compound  symmetry  theory  result
Ni₂PdS₄  Fd3̄m, No. 227  r2SCAN  mean imaginary part of the interband dielectric function from 800 to 2500 nm 35
Rh2TaAl  P4/mmm  r2SCAN  atomic volume 14.4 Å³/atom
RbAl(NH₂)₄  P4/n, No. 85  r2SCAN+rVV10  conduction-band density-of-states effective mass 0.42 m_e; effective conduction band density of states (300 K) 6.9e+18 cm^-3; energy distance from the lowest conduction band to the next 1.58 eV; m_h 4.2 m_e; DOS effective mass m*_DOS (holes) 6.0 m_e; valence-band effective DOS at 300 K 3.7e+20 cm^-3
Y₂Ni₃Ga  P6₃/mmc, No. 194  r2SCAN  plasma frequency 3.25 eV; square root of the mean-square Fermi velocity 3.05 ×10⁵ m/s; ρλ 15.3 ×10⁻¹⁶ Ω m²; smallest principal plasma frequency 2.62 eV; maximum plasma frequency 4.24 eV; ρλ product along the best axis 9.34 ×10⁻¹⁶ Ω m²
Y8AuSe4S3  R-3m  r2SCAN  mean Bader effective charge Q_B of Y 1.74 e; mean Bader effective charge Q_B of Au -2.41 e; mean Bader effective charge Q_B of Se -1.57 e; mean Bader effective charge Q_B of S -1.74 e
Ti₂Ta₈Ir  C2/m, No. 12  r2SCAN  atomic volume 17.3 Å³/atom
MgMnCu₄Zn₂  P4/mmm, No. 123  r2SCAN  log-log slope of magnetic moment versus volume 0.30; modulus of hydrostatic compression 110 GPa
Au5AlSn2  C2/m  r2SCAN  5d orbital population per Au atom (occupied states) 9.7; occupied Au 5d band center relative to the Fermi level -4.90 eV; 3p orbital population per Al atom (occupied states) 2.2; occupied Al 3p band center relative to the Fermi level -4.29 eV; 5s orbital population per Sn atom (occupied states) 1.8; occupied Sn 5s band center relative to the Fermi level -6.90 eV
C₁₄H₈ClCuN₅O₄  Cc, No. 9  HSE06  calculated minimum vertical gap between the valence and conduction bands 3.48 eV
Sc2S2ICl  Pmm2  r2SCAN+rVV10  closest Sc–Cl contact distance 2.52 Å; closest Sc–S contact distance 2.56 Å; closest Sc–I contact distance 2.85 Å
CsSnAs  C2/m  r2SCAN+rVV10  electric field gradient (EFG) V_zz at cesium nuclei -6.00 ×10²¹ V/m²; η of the EFG at Cs 0.52; Cs NQCC (absolute value) 0.497 MHz; max. NQR freq. (Cs) 0.104 MHz; electric field gradient (EFG) V_zz at tin nuclei 19.5 ×10²¹ V/m²; η of the EFG at Sn 0.74
LiRaLaTeO6  F-43m  r2SCAN+SOC  hole-band spin splitting 6 meV; conduction band spin-splitting energy 31 meV
Ta6NbAl  Cmmm  r2SCAN  λ at the reflectance dip 400 nm; reflectance at the dip 46 %
MnIrGe  P6̄2m, No. 189  r2SCAN  3d orbital population per Mn atom (occupied states) 5.5; occupied Mn 3d band center relative to the Fermi level -3.40 eV; 5d orbital population per Ir atom (occupied states) 8.1; occupied Ir 5d band center relative to the Fermi level -3.64 eV; 4s orbital population per Ge atom (occupied states) 1.5; occupied Ge 4s band center relative to the Fermi level -9.87 eV
Li3Nb6O11  P-3m1  HSE06  highest Nb on-site moment magnitude within atom-centered spheres 0.17 μB; highest O on-site moment magnitude within atom-centered spheres 0.10 μB
C₂₂H₁₀Br₂F₄  P1̄, No. 2  r2SCAN+rVV10  C45 1.1 GPa; C46 1.0 GPa; C56 0.3 GPa